Calculated properties

formula  case  theory  remark  result
isolated slab with 6 metal-atom layers built from bulk ferroelectric Pca21 ZrO₂ in the (010) orientation  unpassivated film, in-plane lattice biaxially strained by +3%, c is the polar axis  PBEsol on r²SCAN+rVV10 geometries  not checked against measurements; it may have no barrier to the lower form; only metastable  surface energy σ (mean of both faces, relative to the equally strained crystal) 1.55 J/m²; formation energy from unstrained monoclinic (P21/c) bulk 588.1 meV per cation; magnitude of the vacuum potential step across the slab 0.00 eV
t-HfO₂ (110) slab in vacuum (P42/nmc, 6 cation layers)  HF adsorbed on both surfaces at 1 per 26 Å² each, indexed to lattice parameters 3.6, 3.6 and 5.2 Å  HSE06 on r²SCAN+rVV10 geometries  not checked against measurements; it may have no barrier to the lower form; only metastable  surface energy σ (mean of both faces, relative to the crystal and free HF at 0 K) 0.50 J/m²; E_form from bulk monoclinic P21/c and free molecular HF at 0 K 290.5 meV per cation
freestanding Hf₀.₅Zr₀.₅O₂ membrane with (111) faces and 5 cation layers, derived from the monoclinic P21/c polymorph  3 NH₃ adsorbed on each side of the slab per 49 Å² cell, alternating Hf and Zr cation planes  PBEsol on r²SCAN+rVV10 geometries  not checked against measurements  surface energy σ (mean of both faces, relative to the crystal and free NH3 at 0 K) 0.36 J/m²; E_form from bulk monoclinic P21/c and free molecular NH₃ at 0 K 111.1 meV per cation; adsorption energy per NH₃ relative to the bare film (negative if favorable) -0.995 eV